First-principles data

Q: What does PBEsol give for randomly distributed substitutional Ni on Al sites in scandium trialuminide (Al<sub>3</sub>Sc) in Pm-3m (defect-to-lattice-site ratio 2.9:100, corresponding to 4% of the aluminum positions)?
A: The typical nearest-neighbour Ni–Ni separation is 5.18 Å, the typical separation of Ni from its nearest Sc neighbour is 2.89 Å, the typical separation of Ni from its nearest Al neighbour is 2.71 Å, the typical nearest-neighbour Sc–Sc separation is 4.02 Å, the typical separation of Sc from its nearest Al neighbour is 2.85 Å and the typical nearest-neighbour Al–Al separation is 2.85 Å.